First-principles data

Compound & Space group & System & Method & Result \\
\hline
ordered Sn$_{0.0625}$Ge$_{0.0625}$Si$_{0.875}$ & P$\bar{4}$2m & - & WC & calculated E$_{gap}$ 0.22 eV \\
intermetallic LuCu$_6$Al$_6$ & Immm & +0.8% biaxial strain in the (001) plane & PET-OMat-S (machine-learned potential) & strain energy per atom 1.291 meV per atom; avg. in-plane stress (+ = tension) 1.771 GPa \\
calcium manganese oxide Ca$_3$MnO$_4$ & Pm$\bar{3}$m & - & DFT (PBEsol) & average volume per atom 12.8 Å³ per atom \\
intermetallic CoAg$_3$ & Pmm2 & -1.5% uniaxial strain along [100] & DFT (PBEsol) & total magnetic moment per atom 0.42 μB per atom \\